First-principles data

Compound	Space group	System	Theory	Electron work function [eV]
hexagonal Mg<sub>2</sub>Ni<sub>3</sub>P(10-10) slab	#194	12.7-Å-thick slab	DFT-r2SCAN	4.07